| Crystal | Space group | System | Functional | Result |
|---|---|---|---|---|
| Cs3MoN3 | C2/m | temperature: 300 | Boltzmann equation in PET-MAD, on a structure that the potential relaxed and DFT didn't | mean phonon thermal conductivity κ_ph at 300 K from the Peierls-Boltzmann equation with a learned interatomic potential 0.57 W/(m K); lattice thermal conductivity along the most conductive direction at 300 K from the Boltzmann transport equation with a machine-learned potential 0.75 W/(m K); min. principal κ_L (300 K, BTE, MLIP) 0.42 W/(m K); κ_ph anisotropy ratio (max/min, 300 K, MLFF + BTE) 1.77; isotopically pure mean κ_L at 300 K (MLIP, BTE) 0.58 W/(m K); average fractional linewidth Γ/ω at T = 300 K from the phonon BTE with an ML potential 6.6 % |
| Na6Te5 | Imm2, #44 | - | r²SCAN | crystallographic density D_x 3.72 g cm⁻³; decomposition energy (negative if stable) 111 meV atom⁻¹; cohesive energy 2.45 eV/atom |
| KLiO4W | Cc, #9 | - | r²SCAN | formation energy per atom -2.40 eV/atom |
| Ga2S5Si | Imm2, #44 | - | r²SCAN | total magnetic moment per atom 0.00 μ_B/atom |